DFT results

DD-PBE0 on HSE06 geometries gives Ga on In's site next to Mo on In's site in bixbyite In2O3 (Ia-3) (charge +2, spin 1/2, on the In site with 6 O at a mean 2.19 Å and the In site with 6 O at a mean 2.19 Å, about C1 symmetry, nucleus: In with 6 O at 2.15 to 2.35 Å, 3.36 Å from the atom with the most spin) (remark: the isotropic part lacks core polarization) an indium-115 isotropic HFC constant of 66.9 MHz and a ¹¹⁵In anisotropic HF coupling A_aniso (A∥ = A_iso + 2A_aniso) of 0.88 MHz.